ReCs$_{2}$FBr$_{5}$ (I4mm, no. 107), (1 0 0) face, 14.9 Å slab | DFT (r2SCAN) (remark: not the ground state) | conduction band minimum below the vacuum level 4.36 eV
RhMnCaP$_{2}$ (I-4m2, no. 119), (1 0 0) face, 3.9 Å slab | DFT (r2SCAN) | conduction band minimum below the vacuum level 3.31 eV
CuLi$_{5}$O$_{4}$ (P-1, no. 2), (1 0 0) face, 9.9 Å slab | PBEsol+U+D3(BJ) | conduction band minimum below the vacuum level 3.23 eV
GaZn$_{2}$AgS$_{4}$, (100)-cut slab, t$_{film}$ ≈ 11 Å, surface ∥ parent {110}_tet, Te replacing the outermost S | HISS+SOC | conduction band minimum below the vacuum level 3.90 eV
LaSeCl (Pnma), (100) surface, 18.8 Å film | TASK | conduction band minimum below the vacuum level 3.76 eV
NiSrF$_{4}$, (010)-cut slab, ~7 Å thick, indexed on the ordered crystal's axes, outermost F replaced by H | HSE12s | conduction band minimum below the vacuum level 1.80 eV
Zn$_{2}$CdS$_{3}$ (Cc, no. 9), (0 1 0) face, 17.6 Å slab | SOGGA | conduction band minimum below the vacuum level 4.07 eV
K2CuNbSe4 (Fddd), (010) surface, 13.4 Å film | hybrid DFT (HSE06) | conduction band minimum below the vacuum level 3.04 eV
CdMgTe$_{2}$ (Cm, no. 8), (0 1 0) face, 11.4 Å slab | DFT (r2SCAN) | conduction band minimum below the vacuum level 3.44 eV
RbSrSb (P4/nmm), (100) surface, 14.0 Å film | TASK | conduction band minimum below the vacuum level 0.57 eV
AlInSe$_{2}$ (P-1, no. 2), (1 0 0) face, 14.8 Å slab | HISS | conduction band minimum below the vacuum level 3.72 eV
SnMgAt$_{4}$, neutral point defect V$_{\mathrm{At}}$ (next to 1 Mg and 2 Sn) in a sheet, supercell of 36 atoms | DFT (r2SCAN) | conduction band minimum below the vacuum level 3.96 eV